When P on Si's site in K4Na2Si6O15 [C2/c] (site 8f at 0.07 0.25 0.89) is calculated with r²SCAN with HSE06 band edges, the unpaired electrons (charge +1) is 0.00, the unpaired electrons (charge 0) is 1 and the unpaired electrons (charge -1) is 0.00.
We ran r²SCAN with HSE06 band edges on interstitial Ti in Ti3GeO8 [C222] (remark: further charges may be stable) and found that its unpaired electrons (charge +4) is 0.00, its unpaired electrons (charge +3) is 1 and its unpaired electrons (charge +2) is 0.00.
When the point defect V(O) in Sr₂Sc₂(B₂O₅)(BO₃)₂ [P1̄] (2i position, fractional coordinates 0.04, 0.24, 0.56) is calculated with r²SCAN with HSE06 band edges, the unpaired electrons (charge +2) is 0.00, the unpaired electrons (charge 0) is 0.00, the unpaired electrons (charge -1) is 1 and the unpaired electrons (charge -2) is 0.00.
When the point defect Se(Cd) in ordered Cd₀.₅Zn₀.₅Se [R3m] is calculated with r²SCAN+rVV10 with HSE06 band edges (remark: further charges may be stable), the unpaired electrons (charge +2) is 0.00, the unpaired electrons (charge +1) is 1, the unpaired electrons (charge 0) is 0.00 and the unpaired electrons (charge -2) is 0.00.
When a vanadium substitutional on Ti in RbTi₂Br₉ [P2/c] is calculated with r²SCAN+rVV10 with HSE06 band edges, the unpaired electrons (charge +1) is 0.00, the unpaired electrons (charge 0) is 1 and the unpaired electrons (charge -1) is 2.
We ran r²SCAN+rVV10 with HSE06 band edges on the point defect Br(Se) in 2H-tungsten diselenide and found that its unpaired electrons (charge +1) is 0.00 and its unpaired electrons (charge 0) is 1.
When the point defect V(Sn) in Al₂Sn(BO₃)₂F₂ [I4₁/amd] is calculated with r²SCAN with HSE06 band edges (remark: further charges may be stable), the unpaired electrons (charge -1) is 1 and the unpaired electrons (charge -2) is 0.00.
When the point defect Nᵢ in hafnon (hafnium silicate) is calculated with r²SCAN with HSE06 band edges, the unpaired electrons (charge -3) is 0.00.
We ran r²SCAN with HSE06 band edges on the point defect Ba(Zn) in BaZn₂Si₂O₇ [Cmcm] and found that its unpaired electrons (charge +1) is 1 and its unpaired electrons (charge 0) is 0.00.
When the point defect La(Ba) in BaSi₆ON₈ [Imm2] is calculated with r²SCAN with HSE06 band edges (remark: further charges may be stable), the unpaired electrons (charge +1) is 0.00 and the unpaired electrons (charge 0) is 1.
When Cl on S's site in P2S7 [P21/c] (site 4e at 0.45 0.1 0.62) is calculated with r²SCAN+rVV10 with HSE06 band edges, the unpaired electrons (charge +1) is 0.00, the unpaired electrons (charge 0) is 1 and the unpaired electrons (charge -1) is 0.00.
When the point defect Si(Ga) in CuGa₂AsTe₂ [I4̄m2] is calculated with r²SCAN+rVV10 with HSE06 band edges, the unpaired electrons (charge +1) is 0.00 and the unpaired electrons (charge 0) is 1.